initially bare Nb(110), after adsorbing 4.3 F per nm², 0.92 nm² cell
functional: r2SCAN+rVV10
remark: from a provisional projection
mean F-Nb ICOHP (added F bonded to 3 Nb): -2.12 eV
mean F-Nb bond order ICOBI (added F bonded to 3 Nb): 0.22